First-principles data

short-circuited metal-insulator-metal stack (metal: Pt(111), insulator: wurtzite ZnO(0001)), 8 cation planes thick, fcc Pt strained to fit the film, abrupt single-domain model | r2SCAN+rVV10 (remark: the same calculation in HSE06 missed its lab check; carriers spilled into the film in r2SCAN+rVV10, so barriers and fields reflect a pinned band edge, not the interface) | electron barrier (interface that the polarization points away from) -0.11 eV | electron barrier (interface that the polarization points toward) 0.52 eV | hole barrier (interface that the polarization points away from) 1.30 eV | hole barrier (interface that the polarization points toward) 0.67 eV
amorphous InGaZnO4 of low density (4.75 g/cm³), Zn atom (neighbours O at 1.85, 1.90 and 1.94 Å; nearest metal Ga at 2.99 Å; 2.65 Å from the defect) at interstitial H (charge +1; as a hydroxyl; nearest metals Ga at 2.4 Å, Zn at 2.5 Å, Zn at 2.7 Å, Zn at 2.7 Å and Zn at 3.2 Å) | HSE06 on r2SCAN geometries (remark: such values missed their lab check; a learned potential made the glass) | quadrupole coupling C_Q of ⁶⁷Zn 51.0 MHz | field-gradient asymmetry η 0.52
the gas-phase dissociation BMe2(OH2)⁺ → BMe(OH2)⁺ + CH3 | ωB97M-V//ωB97X-D3(BJ) (remark: not checked against measurements) | dissociation energy at 0 K 5.16 eV
N-doped amorphous In-Ga-O (one N_O, In:Ga = 3:1), at an O site originally bonded to In at 2.06 Å, In at 2.07 Å, In at 2.10 Å | HSE06 (relaxed in HSE06) (remark: a learned potential made the glass; not checked against measurements, and a related check on crystals missed; the RPA puts such levels lower in energy; one site in one model) | transition level below conduction band (+1/-1) 0.12 eV
Al(N(CH3)2)(CH3)2 adsorbed on Mo(111) | r2SCAN+rVV10//rev-vdW-DF2 (remark: the same calculation in rev-vdW-DF2 missed its lab check) | adsorption energy (negative if bound) -4.09 eV | formation energy (against Al(s), CH4(g), NH3(g) and H2(g)) -0.88 eV
reaction Ti(N(CH3)2)4(g) + 2 SiH3N(CH3)2(g) → TiSi2(s) + 6 CH3NCH2(g) + 6 H2(g) | ωB97M-V with measured sublimation enthalpies and rev-vdW-DF2's formation energy of the solid (remark: this method missed its lab check) | reaction enthalpy at 298 K 6.20 eV
magnesium- and silicon-codoped wurtzite AlN, with 8.33% and 8.33% of cation sites occupied, respectively, (0001) film at +2% biaxial strain, one quasi-random Al40Mg4Si4N48 cell, single domain | DFT-LDA (remark: not checked against measurements) | elastic constant C11 345 GPa | elastic constant C12 112 GPa | elastic constant C13 110 GPa | elastic constant C33 289 GPa | elastic constant C44 118 GPa
bare W(110) slab, reaction Ru(chd)(CO)3 → C9H7O3Ru* + H* (by C-H scission; Ru(chd)(CO)3 = tricarbonyl(1,3-cyclohexadiene)ruthenium), 1.13 nm² cell | optB88-vdW//r2SCAN+rVV10 (remark: r2SCAN+rVV10 missed its lab check on barriers) | activation barrier (from the adsorbed state) 1.60 eV | transition-state energy (relative to the separated reactants) -3.09 eV